Simulation summary

crystal, system, method, shortest N–C bond length [Å], largest bond length d(N–C) [Å], "accepted H-bond length (H···acceptor, O donor) [Å]", Δz above the uppermost heavy atom of the adsorbate-free surface [Å]
α-cristobalite SiO2(101) with 4.9 single silanols per nm², "N atom (in a molecule with no bond to the surface; bonded to 3 C; accepting an H bond from O) of intact adsorbed NMe3, coverage 0.61 per nm²", r²SCAN+rVV10, 1.46, 1.47, 1.54, 1.6